an O dangling bond (backed by one Ge) with Cl in place of the O near the interface of GeO2 on Ge(001) (a-GeO₂ side of interface 2, d = 5.0 Å) was studied in r²SCAN (remark: one site in one model; not checked against measurements), where its passivation reaction energy (negative if exothermic) exchanging atoms with Cl2 molecules and O2 molecules (Fermi level at mid-gap of Ge) equals -1.12 eV.